First-principles data

Q: What does r²SCAN+rVV10 give for the short-circuited Mo(110)/Pca2_1-Hf0.5Zr0.5O2(001)/Mo(110) heterostructure (thickness 8 cation planes, ordered alloy, bcc Mo electrodes strained onto the film, abrupt single-domain, P with respect to cubic fluorite, top interface with its first electrode layer replaced by Ru) (remark: not checked against measurements; an electrode reconstructed)?
A: The up-minus-down polarization difference in n-type SBH, averaged over both electrodes is 0.48 eV, the energy of the up-polarized state relative to the down-polarized state is -0.76 J m-2 and the voltage on the top electrode that equalizes the depths of the two ferroelectric wells, to first order is 0.67 V.

Q: What does TASK on r²SCAN+rVV10 geometries give for a shorted capacitor of polar (Pca21) HfO2 (001) between Ti-ended TiN(111) electrodes (8 cation planes thick, rock-salt TiN strained to fit the film, abrupt single-domain model, polarization counted from cubic fluorite, with 1 O removed for each outermost cation at its top interface) (remark: not checked against measurements; electrons in the film probably pin an interface's barrier)?
A: The up-minus-down polarization difference in n-type SBH, averaged over both electrodes is -0.85 eV.

Q: What does RPBE on r²SCAN+rVV10 geometries give for a shorted capacitor of polar (Pca21) ZrO2 (001) on Ti-ended TiN(111) and under Mo(110) (8 cation planes thick, rock-salt TiN and bcc Mo strained to fit the film, abrupt single-domain model, polarization counted from cubic fluorite) (remark: not checked against measurements; a band edge is near the Fermi level in r2SCAN+rVV10, so carriers may spill into the film; electrons in the film probably pin an interface's barrier)?
A: The up-minus-down polarization difference in n-type SBH, averaged over both electrodes is 0.37 eV.

Q: What does TASK on r²SCAN+rVV10 geometries give for a shorted capacitor of polar (Pca21) Hf0.5Zr0.5O2 (001) between N-ended TiN(111) electrodes (8 cation planes thick, ordered alloy, rock-salt TiN strained to fit the film, abrupt single-domain model, polarization counted from cubic fluorite, with 1/2 O added for each outermost cation at its top interface) (remark: not checked against measurements; an electrode reconstructed)?
A: The up-minus-down polarization difference in n-type SBH, averaged over both electrodes is -1.41 eV.

Task: estimate the RPBE on r²SCAN+rVV10 geometries result for (001)-oriented polar orthorhombic Hf0.5Zr0.5O2 (space group Pca2_1) between short-circuited oxygen-terminated IrO2(100) electrodes (8 cation planes thick, ordered alloy, rutile IrO2 strained to fit the film, abrupt single-domain model, polarization counted from cubic fluorite, with 1/2 O removed and 1/2 F added for each outermost cation at its top interface) (remark: not checked against measurements; an electrode reconstructed).
Answer: up-minus-down polarization difference in n-type SBH, averaged over both electrodes 0.56 eV and energy of the up-polarized state relative to the down-polarized state 0.23 J m-2